First-principles data

At the r2SCAN meta-GGA level, a neutral vacancy on the oxygen sublattice (VO) in Ba₃NiN₂O (P4/mmm, tetragonal) (28 atoms/cell) (remark: doubtful: the moment doesn't fit the electron count, so bands are partly filled on this k-mesh) shows a net spin moment of the cell of 8.197 μB and a largest spin moment on one atom of 1.001 μB. According to DSH, lead on the gallium site (PbGa) in hexagonal YGaO₃ (P6₃cm, hexagonal) (1/6 substitution) (remark: doubtful) has a net spin moment of the cell of 0.500 μB and a largest spin moment on one atom of 0.135 μB. At the HLE17 level, Ti substituting for Sn in rock-salt SnTe (Fm-3m) (1 in 16) shows a net spin moment of the cell of 2 μB and a largest spin moment on one atom of 1.866 μB. According to optB86b-vdW, tungsten on the scandium site (W_Sc) in zircon-type ScVO₄ (1/6 substitution) (remark: doubtful: the moment doesn't fit the electron count, so bands are partly filled on this k-mesh) has a net spin moment of the cell of 2.823 μB and a largest spin moment on one atom of 0.949 μB.